Simulation summary

formula; case; method; remark; result
Si(001)-2×1 surface without adsorbates; band of the Ge-H stretch of GeH bonded to three Si (one mode per cell) at the reacting site after the step SnH4(g) → SnH3* + H* (at neighbouring atoms of two dimers in one row (bare Ge and bare Ge)), simulation cell of 2.4 nm²; DFT-PBEsol; "not checked against measurements; the product may have lower forms; rough, from few k-points"; sum of the two in-plane components of the infrared intensity per cell 57 km/mol
β-phase Si₃N₄ (0001) surface with areal densities of 6.0 NH₂/nm² and 6.0 NH/nm²; "band of the bend of NH bonded to two Si (mixed with the wag of CH2 bonded to C and Si; one mode per cell) at the reacting site after the step N-H* + Si(nPr)(OMe)3 → N-Si(nPr)(OMe)2* + MeOH, simulation cell of 1.5 nm²"; r²SCAN+rVV10; "not checked against measurements; the product may have lower forms"; out-of-plane IR intensity per cell 71 km/mol